monoclinic AlMnLa2O6 in C2/m by r2SCAN+U → net spin moment 0.00 Bohr magnetons per atom
3R-tantalum carbosulfide by r2SCAN+rVV10 → net spin moment 0.00 Bohr magnetons per atom
hexagonal CaLiSb in P63/mmc by DFT (r2SCAN) → net spin moment 0.00 Bohr magnetons per atom
WMn2FeCo4 in P4/mmm by DFT (r2SCAN) → net spin moment 1.97 Bohr magnetons per atom
monoclinic tin selenohypodiphosphate in P21/c by DFT (r2SCAN) → net spin moment 0.00 Bohr magnetons per atom
monoclinic As2Te9Cl4 in C2 by r2SCAN+D4 → net spin moment 0.00 Bohr magnetons per atom
orthorhombic Mn2CsF5 in Pmmm by DFT (r2SCAN) → net spin moment 0.00 Bohr magnetons per atom
triclinic Sc2YTe2Br5 in P-1 by r2SCAN+D4 → net spin moment 0.00 Bohr magnetons per atom
orthorhombic calcium bromide chloride in Pnma by r2SCAN+rVV10 → net spin moment 0.00 Bohr magnetons per atom
tetragonal Fe2BiCsO5 in P4/mmm by r2SCAN+rVV10 → net spin moment 0.00 Bohr magnetons per atom
tetragonal Cd4Pt2ScNa in P4/mmm by DFT (r2SCAN) → net spin moment 0.00 Bohr magnetons per atom
RuOClF2 in P42/mnm by r2SCAN+rVV10 → net spin moment 0.00 Bohr magnetons per atom
Rb2Sn2O3 in R-3m by r2SCAN+U → net spin moment 0.00 Bohr magnetons per atom
rhombohedral Pt3Ni2Li4Ge in R-3m by DFT (r2SCAN) → net spin moment 0.00 Bohr magnetons per atom
orthorhombic Be3Ti3ZrSi3 in Amm2 by DFT (r2SCAN) → net spin moment 0.00 Bohr magnetons per atom
tetragonal niobium arsenide in I41md by DFT (PBE) → net spin moment 0.00 Bohr magnetons per atom
tetragonal GaCu2BSe4 in I-4 by DFT (r2SCAN) → net spin moment 0.00 Bohr magnetons per atom
1144-type Fe4CaKAs4 by DFT (PBE) → net spin moment 0.00 Bohr magnetons per atom
orthorhombic Mo2CaO7 in Cmc21 by r2SCAN+U → net spin moment 0.00 Bohr magnetons per atom
hexagonal Nb3TiS6 in P6322 by DFT (r2SCAN) → net spin moment 0.00 Bohr magnetons per atom
triclinic Fe2AgO4 in P-1 by DFT (r2SCAN) → net spin moment 0.29 Bohr magnetons per atom
Sr6Ni2Sn in Immm by DFT (r2SCAN) → net spin moment 0.00 Bohr magnetons per atom
CuI in Fm-3m by r2SCAN+D3 → net spin moment 0.00 Bohr magnetons per atom
CsClF4 in Immm by r2SCAN+rVV10 → net spin moment 0.00 Bohr magnetons per atom